- InP (110) surface, no adsorbates, etch step (*Cl)(*PCl)InCl2 → the surface without it + InCl3(g) (InCl3 leaving; once the site has reacted with 3 Cl2), A = 1.47 nm² per surface cell: rev-vdW-DF2//r2SCAN+rVV10 (remark: not checked against measurements) ΔE to the separated products 1.43 eV, desorption energy of the product molecule 1.43 eV
- reaction Ru(CH2CHCHCH2)(PhEt)* + O* → Ru(CH2CHCHCH)(PhEt)* + OH* on Ru(0001), PhEt: ethylbenzene: rev-vdW-DF2 (remark: this method puts whole depositions too far uphill; a bond is so stretched that an adsorbate may be little more than its pieces) energy of reaction with all species adsorbed separately 0.01 eV
- CaF<sub>2</sub> (111), ligand transfer F* + HBr → Br* + HF, which hands Br to a top Ca atom (originally bonded to 7 F), A = 1.52 nm² per surface cell: ωB97M-V//r2SCAN+rVV10 (remark: not checked against measurements) overall reaction energy, separated reactants to separated products -0.28 eV, energy of the adsorbed products relative to the separated reactants, before desorption -0.61 eV, desorption energy of the product molecule 0.33 eV
- otherwise clean Ge(001)-2×1 under −1.5% in-plane strain, reaction SiH2Cl* → SiHCl* + H* (decomposition of an adsorbed fragment; the group's H moves to a surface Ge atom that is three or more bonds from its site, and its Si atom bonds to a surface Ge atom that is two bonds from its site) at the two atoms of one dimer (Ge-SiH2Cl and Ge-Cl), lateral cell area of 2.48 nm²: RPBE//r2SCAN+rVV10 (remark: not checked against measurements; a state with two lone dangling bonds may have a lower, spin-polarized form; other bonds change too; the reference surface relaxed to a lower form; the surface rearranged as it relaxed) Δ<sub>r</sub>E 0.64 eV
- dissociation of adsorbed SiH<sub>2</sub>I<sub>2</sub> into SiHI<sub>2</sub>* and H* on Ni-terminated δ-Ni<sub>2</sub>Si(100) (lattice parameters b < a < c) bearing 5.7 Cl atoms per nm², lateral cell area: 1.05 nm²: rev-vdW-DF2 (remark: not checked against measurements; an adsorbed state may be short-lived; it may split as it lands) energy of reaction with all species adsorbed separately -0.66 eV
- surface reaction cyclo[CH<sub>2</sub>CH<sub>2</sub>CH<sub>2</sub>CHCH]* -> cyclo[CH<sub>2</sub>CH<sub>2</sub>CHCHCH]* + H* on the (131) face of C54 TiSi<sub>2</sub>, Si/Ti-terminated, in the a < b < c setting: RPBE//rev-vdW-DF2 (remark: not checked against measurements) energy of reaction with all species adsorbed separately 0.51 eV
- the reaction CH3CH2CH2N(CH3)CH3* → CH3CHCH2N(CH3)CH3* + H* on Ni/Si-terminated NiSi(010) (axes b < a < c): RPBE//rev-vdW-DF2 (remark: not checked against measurements) energy of reaction with all species adsorbed separately -0.37 eV
- H-covered AlN(0001), reaction H* + H* → H2(g) (recombinative desorption) at two neighbouring top atoms (Al-H and Al-H), H on three top atoms in four, 1.00 nm² cell: HSE06-D3(BJ)//r2SCAN+rVV10 (remark: not checked against measurements) energy of the separated products relative to the initial state 2.83 eV, reaction energy to the bound products, pre-desorption 2.36 eV, desorption energy of the gaseous byproduct 0.46 eV
- the reaction SiHCl3* → SiHCl2* + Cl* on Si-terminated NiSi2(111) precovered with 8.7 Cl per nm², 1.15 nm² cell: RPBE//rev-vdW-DF2 (remark: not checked against measurements; the surface itself rearranges; the layer rearranges into a higher form than its reference, and a lower one may exist; an adsorbed state may be short-lived) energy of reaction with all species adsorbed separately 3.29 eV
- amorphous Hf2Si2O5N2, reaction Hf-N + H2 → Hf-H + H-N of one molecule with one Hf-N bond, at one 2.41 Å bond picked as typical, with the attacked Hf bonded to 5 O and 3 N, and the leaving N to 2 Si and 2 Hf at angles of 90°, 97° and 129° to the bond: r2SCAN+rVV10 (remark: this method missed its lab check on reaction energies; a learned potential made the glass; other bonds change too; the search is unsure in glasses with a metal; the attacked bond doesn't fully break; the search may have missed a lower form; the product is barely a minimum) net reaction energy E<sub>rxn</sub> (reference: molecule in vacuum and empty glass matrix, negative values favorable) 2.36 eV
- cyclo[CH<sub>2</sub>CH<sub>2</sub>CH<sub>2</sub>CH<sub>2</sub>CH<sub>2</sub>]* -> cyclo[CH<sub>2</sub>CH<sub>2</sub>CH<sub>2</sub>CH<sub>2</sub>CH]* + H* on Al-terminated NiAl(100): r2SCAN+rVV10//rev-vdW-DF2 (remark: not checked against measurements) energy of reaction with all species adsorbed separately -0.71 eV
- the reaction H2* → 2 H* on Mo(321) precovered with 2.4 (Cp) per nm², 1.67 nm² cell: r2SCAN+rVV10//rev-vdW-DF2 (remark: not checked against measurements; the layer has a lower arrangement that the search missed) energy of reaction with all species adsorbed separately -1.04 eV
- slab of Si(110) whose top-layer atoms are each capped with one H, etch step (*Si)(*SiH)2Si• + F2(g) → (*Si)(*SiH)2SiF + F(g) (the dangling bond taking F from F2), 1.25 nm² slab model: RPBE//r2SCAN+rVV10 (remark: not checked against measurements; other bonds change too) overall reaction energy (isolated reactants to isolated products) -3.62 eV, reaction energy ΔE<sub>r</sub> (free reactants to adsorbed products, desorption excluded) -7.06 eV, desorption energy E<sub>des</sub> of the volatile product 3.44 eV
- α-cristobalite SiO<sub>2</sub>(101) with 4.9 single Si-OH groups per nm², reaction O-GeCl3* + Sb(SiMe3)3 → O-GeCl2(Sb(SiMe3)2)* + SiMe3Cl (ligand swap with a co-reactant; following O-H* + GeCl4 → O-GeCl3* + HCl; the grafted Ge is bonded to one O of the surface), lateral cell area of 1.63 nm²: ωB97M-V//r2SCAN+rVV10 (remark: not checked against measurements) reaction energy ΔE, separated reactants → separated products -1.38 eV, E(separated products, best site found) − E(separated reactants) -1.67 eV, E(adsorbed products) − E(separated reactants), before desorption -2.08 eV, desorption energy E<sub>des</sub> (gaseous product) 0.70 eV
- splitting of an adsorbed O<sub>2</sub> molecule into 2 O adatoms on O-precovered Ir(211), initial O coverage 9.1 nm⁻², lateral cell area: 1.09 nm²: r2SCAN+rVV10//rev-vdW-DF2 (remark: not checked against measurements; the layer rearranges into a higher form than its reference, and a lower one may exist; the layer has a lower arrangement that the search missed; the search may have missed a lower arrangement of the layer) energy of reaction with all species adsorbed separately -1.35 eV
- clean β2(2×4) reconstruction of InAs(001), reaction Si2H6(g) → SiH3* + SiH3* (dissociative adsorption; SiH3 goes to the In atom and SiH3 to the As atom) at a threefold atom at the trench's edge and the dimer atom that it bears (bare In and bare As), lateral cell area of 2.96 nm²: r2SCAN+rVV10 (remark: not checked against measurements; the path's product lies well above the lowest) energy of reaction, from isolated reactants to product 0.10 eV
- amorphous-phase WO<sub>3</sub>, reaction W-O + H2 → W-H + H-O of one molecule with one W-O bond, at one 1.7 Å bond picked for a low product, with the attacked W bonded to 4 O, and the leaving O to 1 W: PBE0-D3(BJ) on r2SCAN+rVV10 geometries (remark: the same calculation in r2SCAN+rVV10 missed its lab check on reaction energies; a learned potential made the glass; other bonds change too; its cells are open ones, with large voids; the search is unsure in glasses with a metal; reducing the cations instead may be far more favourable; the attacked bond doesn't fully break) net reaction energy E<sub>rxn</sub> (reference: molecule in vacuum and empty glass matrix, negative values favorable) -0.59 eV
- Si(CH3)(CHCH2)* → SiCH3* + CH2CH* on the Al/Cu-terminated θ-CuAl2(101) surface: rev-vdW-DF2 (remark: not checked against measurements; the surface itself rearranges) energy of reaction with all species adsorbed separately -0.07 eV
- amorphous-phase Si<sub>4</sub>O<sub>5</sub>N<sub>2</sub>, reaction Si-N + HCl → Si-Cl + H-N of one molecule with one Si-N bond, average of 3 typical bonds: r2SCAN+rVV10 (remark: this method missed its lab check on reaction energies; a learned potential made the glass; many such bonds gave no path; at some sites the attacked bond doesn't fully break) net reaction energy E<sub>rxn</sub> (reference: molecule in vacuum and empty glass matrix, negative values favorable) 0.85 eV
- SiH<sub>3</sub>CH<sub>3</sub>* → CH<sub>3</sub>* + SiH<sub>3</sub>* step on Si-terminated tetragonal-phase MoSi<sub>2</sub>(112) at an F pre-coverage of 16.9 nm⁻², lateral cell area: 1.24 nm²: optB88-vdW//rev-vdW-DF2 (remark: not checked against measurements; the surface itself rearranges; the layer rearranges into a higher form than its reference, and a lower one may exist; the layer has a lower arrangement that the search missed; may include a further rebuilding of the surface) energy of reaction with all species adsorbed separately 0.91 eV
- CH<sub>2</sub>N* dissociation to CH<sub>2</sub>* + N* on the (110) face of Al-terminated D0₂₃ (ZrAl3-type) ZrAl<sub>3</sub>: optB88-vdW//rev-vdW-DF2 (remark: not checked against measurements) energy of reaction with all species adsorbed separately -0.73 eV
- amorphous Nb2O5, reaction Nb-O + H2S → Nb-SH + H-O of one molecule with one Nb-O bond, lowest found in a search over such bonds: rev-vdW-DF2 on r2SCAN+rVV10 geometries (remark: the same calculation in r2SCAN+rVV10 missed its lab check on reaction energies; a learned potential made the glass; the search is unsure in glasses with a metal; the attacked bond doesn't fully break) net reaction energy E<sub>rxn</sub> (reference: molecule in vacuum and empty glass matrix, negative values favorable) -0.54 eV
- Si<sub>0.5</sub>Ge<sub>0.5</sub>(100)-(2×1):Cl (one Cl per dimer atom), etch step (*Si)2(*SiCl)GeCl + H(g) → (*Si)(*SiCl)GeHCl + *Si• (H• breaking the Ge-Si back bond, from the Ge side), r(Ge–Cl) 2.16 Å, r(Ge–Si) 2.40, 2.41 and 2.46 Å in the initial state, scission of the 2.41 Å bond, 1.22 nm² cell: HSE06-D3(BJ)//r2SCAN+rVV10 (remark: not checked against measurements; one random arrangement of the alloy) ΔE<sub>rxn</sub> from isolated reactants to product -0.74 eV
- SiFI3* → SiFI2* + I* on Si-terminated ZrSi2(021) (c < a < b): r2SCAN+rVV10//rev-vdW-DF2 (remark: not checked against measurements) energy of reaction with all species adsorbed separately -1.98 eV
- hydrogenated amorphous SiCN with 21 atomic percent hydrogen (simulated as Si<sub>46</sub>N<sub>32</sub>C<sub>26</sub>H<sub>28</sub>), reaction Si-H + HBr → Si-Br + H2 of one molecule with one Si-H bond, average of 3 typical bonds: rev-vdW-DF2 on r2SCAN+rVV10 geometries (remark: the same calculation in r2SCAN+rVV10 missed its lab check on reaction energies; the glass is a bond-switching model; this glass's gap and easiest reactions may be those of defects; many such bonds gave no path) reaction energy (relative to the gas-phase molecule and pristine glass, by-product in the gas phase, negative if exothermic) -0.67 eV
- Ta(110) with a terrace F coverage of 0.8 nm⁻², etch step *Ta + *F → TaF(g) (the Ta is an adatom, and takes F from the terrace), A = 1.23 nm² per surface cell: r2SCAN+rVV10 (remark: not checked against measurements) energy of reaction to the adsorbed products, desorption energy not included 0.16 eV
- reaction H2* + F* → HF* + H* on Ru/Si-terminated CsCl-type RuSi(110) precovered with 15.4 F per nm², lateral cell area: 0.97 nm²: RPBE//rev-vdW-DF2 (remark: not checked against measurements; the surface itself rearranges; the layer rearranges into a lower form than its reference; an adsorbed state may be short-lived; the layer has a lower arrangement that the search missed; the search may have missed a lower arrangement of the layer; may include a further rebuilding of the surface; the layer is metastable) energy of reaction with all species adsorbed separately -1.34 eV
- amorphous-phase Ta<sub>3</sub>N<sub>5</sub>, reaction Ta-N + H2 → Ta-H + H-N of one molecule with one Ta-N bond, search over bonds of this kind, lowest result: PBE0-D3(BJ) on r2SCAN+rVV10 geometries (remark: the same calculation in r2SCAN+rVV10 missed its lab check on reaction energies; a learned potential made the glass; the search is unsure in glasses with a metal; the attacked bond doesn't fully break) net reaction energy E<sub>rxn</sub> (reference: molecule in vacuum and empty glass matrix, negative values favorable) -0.61 eV
- HCOOH* → CHOH* + O* on Rh(111) precovered with 3.0 PF<sub>3</sub>/nm², lateral cell area: 1.01 nm²: RPBE//rev-vdW-DF2 (remark: not checked against measurements; an adsorbed state may be short-lived) energy of reaction with all species adsorbed separately 0.54 eV
- CH<sub>3</sub>N(CH<sub>2</sub>)CH<sub>2</sub>(a) → CH<sub>2</sub>N(CH<sub>2</sub>)CH<sub>2</sub>(a) + H(a) on the Pt(111) facet: optB88-vdW//rev-vdW-DF2 (remark: not checked against measurements) energy of reaction with all species adsorbed separately -0.26 eV
- LiF (100), ligand transfer F* + HI → I* + HF, which hands I to a top Li atom (originally bonded to 5 F), A = 1.18 nm² per surface cell: HSE06-D3(BJ)//r2SCAN+rVV10 (remark: not checked against measurements; the ligand ends on another atom) overall reaction energy, separated reactants to separated products 0.12 eV
- the reaction SiH2Br* → SiHBr* + H* on Si-terminated HfSi(210) (axes b < c < a): r2SCAN+rVV10//rev-vdW-DF2 (remark: not checked against measurements) energy of reaction with all species adsorbed separately 0.10 eV